{"formula": "hexagonal CrSe", "sg": "P6₃/mmc", "xc": "DFT-PBEsol", "net magnetic moment [μB/atom]": 1.6}
{"formula": "rhombohedral CrRbS₂", "sg": "R3m", "case": "-2% biaxial strain in the (10-10) plane", "xc": "PBEsol0", "net magnetic moment [μB/atom]": 0.8}
{"formula": "orthorhombic BFe", "sg": "Cmcm", "xc": "DFT-r2SCAN", "net magnetic moment [μB/atom]": 1.0, "experiment": "BFe (BFe type, Pnma): saturation moment per atom 0.56 μB (bulk magnetic measurements)"}
{"formula": "tetragonal FeIr₂Rh", "sg": "I4̄m2", "case": "at 2 GPa", "xc": "LDA (VWN)", "net magnetic moment [μB/atom]": 0.7}
{"formula": "hexagonal MoTe₄V", "sg": "P6̄m2", "case": "-3% uniaxial strain along [1-100]", "xc": "B3LYP", "net magnetic moment [μB/atom]": 0.2}
{"formula": "tetragonal AgCo₂MnN", "sg": "P4/mmm", "xc": "DFT (LDA)", "net magnetic moment [μB/atom]": 0.8}
{"formula": "cubic Mn₄TaTi", "sg": "F4̄3m", "xc": "DFT-r2SCAN", "remark": "doubtful", "net magnetic moment [μB/atom]": 0.9}
{"formula": "orthorhombic AgAl₂Co₄Cu", "sg": "Cmmm", "xc": "DFT-PBEsol", "net magnetic moment [μB/atom]": 0.5}
{"formula": "tetragonal AsDy₂O₂", "sg": "I4/mmm", "case": "on the lattice of Sc2AsO2", "xc": "DFT-r2SCAN", "net magnetic moment [μB/atom]": 2.0}
{"formula": "monoclinic Cs₄IrO₄", "sg": "C2/m", "xc": "DFT-HSE06", "net magnetic moment [μB/atom]": 0.3}
{"formula": "rhombohedral MnO₃Si", "sg": "R3̄", "case": "+1.6% biaxial strain in the (0001) plane, other dimensions held", "xc": "DFT-PBEsol", "net magnetic moment [μB/atom]": 0.0}
{"formula": "rhombohedral CCrNZr", "sg": "R3m", "xc": "rVV10", "remark": "not the ground state", "net magnetic moment [μB/atom]": 0.6}
{"formula": "ε-Mn₄N", "xc": "DFT-PBEsol", "net magnetic moment [μB/atom]": 0.3, "experiment": "saturation moment per atom 0.192 μB (0 K)"}
{"formula": "cubic F₆FePb", "sg": "Fm3̄m", "xc": "DFT-HSE06", "net magnetic moment [μB/atom]": 0.5}
{"formula": "tetragonal Al₂FeRh₃", "sg": "P4/mmm", "case": "+3% uniaxial strain along [100]", "xc": "DFT-HSE06", "net magnetic moment [μB/atom]": 0.8}
{"formula": "LaCoZnGa2", "sg": "I-4m2", "xc": "LAK", "net magnetic moment [μB/atom]": 0.3}
{"formula": "monoclinic N₃VZr₂", "sg": "C2/m", "xc": "LDA+SOC", "net magnetic moment [μB/atom]": 0.1}
{"formula": "orthorhombic Co₃LaPd₂", "sg": "Cmmm", "case": "-3% uniaxial strain along [010], other dimensions held", "xc": "HISS", "net magnetic moment [μB/atom]": 0.9}
{"formula": "tetragonal Ba₂CuMoN", "sg": "P4/mmm", "xc": "DFT-PBEsol", "net magnetic moment [μB/atom]": 0.3}
{"formula": "cubic GaMn", "sg": "Pm3̄m", "xc": "DFT (LDA)", "net magnetic moment [μB/atom]": 0.8}
{"formula": "Mg3NiO4", "sg": "Pm-3m", "case": "-3% uniaxial strain along [110]", "xc": "DFT-PBEsol", "net magnetic moment [μB/atom]": 0.0}
{"formula": "tetragonal Au₂FeRh", "sg": "I4̄m2", "case": "at 4 GPa", "xc": "rev-vdW-DF2", "net magnetic moment [μB/atom]": 1.0}
{"formula": "Rh4Ni", "sg": "C2/m", "xc": "DFT (LDA)", "net magnetic moment [μB/atom]": 0.1}
{"formula": "Fe3CoSn8", "sg": "P422", "xc": "BEEF-vdW", "remark": "not the ground state", "net magnetic moment [μB/atom]": 0.5}